{"formula": "amorphous HfO2 with an initial OH coverage of 6.7 nm⁻², after substitution of 0.8 OH/nm² by Cl", "case": "1.20 nm² cell", "xc": "r2SCAN+rVV10", "remark": "from a provisional projection; one patch of a glass that a learned potential made", "mean ICOHP of the intact Hf–O back bonds before modification, for surface Hf bonded to 1 Cl of the added atoms [eV]": -4.06, "back-bond strength as mean ICOHP after modification, intact Hf–O bonds of surface Hf bonded to 1 added Cl [eV]": -4.23}
{"formula": "initially clean, siloxane-terminated α-quartz SiO2(0001) with 2.8 O/nm² replaced by Cl (2 Cl per O)", "case": "1.44 nm² cell", "xc": "r2SCAN+rVV10", "remark": "a rebuilt layer, which a real surface needn't reach; from a provisional projection", "mean ICOHP of the intact Si–O back bonds before modification, for surface Si bonded to 1 Cl of the added atoms [eV]": -9.11, "back-bond strength as mean ICOHP after modification, intact Si–O bonds of surface Si bonded to 1 added Cl [eV]": -8.84}
{"formula": "previously adsorbate-free (110) face of rutile-structure TiO2 in which 2 chlorine atoms take the place of each of 5.2 oxygen atoms per nm²", "case": "1.15 nm² cell", "xc": "r2SCAN+rVV10", "remark": "a rebuilt layer, which a real surface needn't reach; from a provisional projection; sensitive to the slab's thickness", "mean Ti–O back-bond ICOHP on the unmodified surface (bonds that stay intact, surface Ti later lifted and bonded to 4 added Cl) [eV]": -4.78, "mean ICOHP of unbroken Ti–O backbonds after surface modification (lifted surface Ti bound to 4 added Cl) [eV]": -4.79}
{"formula": "initially bare bixbyite-type Y2O3(111) after O → 2 Cl exchange at 4.6 O sites per nm²", "case": "1.94 nm² cell", "xc": "r2SCAN+rVV10", "remark": "a rebuilt layer, which a real surface needn't reach; from a provisional projection", "mean ICOHP of the intact Y–O back bonds before modification, for surface Y bonded to 3 Cl of the added atoms [eV]": -3.71, "back-bond strength as mean ICOHP after modification, intact Y–O bonds of surface Y bonded to 3 added Cl [eV]": -3.81}